First-principles data

We ran LDA on BeAg2GeS4 (space group I-42m) (remark: doubtful) and found that its harmonic average of the effective mass of holes over crystal directions is 0.313 m0.